GeSe [F-43m, No. 216] (2 GPa) was studied in r²SCAN+rVV10, where its mass density equals 4.311 g/cc, its average nearest-neighbour interatomic distance equals 2.667 Å and its shortest Ge nearest-neighbor distance equals 2.667 Å. When GeSe (orthorhombic, Pnma) at ambient pressure is measured, the density is 5.6 g/cm³ (298 K).
Within GGA-PBEsol, HgPb2Te3 [Immm, No. 71] is found to have an enthalpy of formation of -0.2 eV per atom.
Within HSE06 hybrid DFT, LiSeAsS [Cm] (+1% biaxial strain in the (100) plane) is found to have a mean atomic volume of 21 Å^3/atom.
InAlAg2O4 [P2/m, No. 10] was studied in r2SCAN meta-GGA, where its enthalpy of formation equals -1.7 eV per atom.
Sn2CuO3 [P4mm, No. 99] (+0.75% strain applied along the [110] axis) was studied in OFR2, where its computed energy gap equals 0.0 eV.
CdH2F4 [Fddd, No. 70] was studied in PET-MAD-S 1.6 (machine-learned potential), where its enthalpy of formation equals -2.0 eV per atom.
TiHfP [P-62m, No. 189] was studied in r2SCAN meta-GGA, where its near-Fermi-level density of states (DOS, window half-width ≈ 0.2 eV) equals 0.843 states/eV per atom.
TaPd6Bi [P4/mmm] was studied in rev-vdW-DF2, where its mean atomic volume equals 17 Å^3/atom.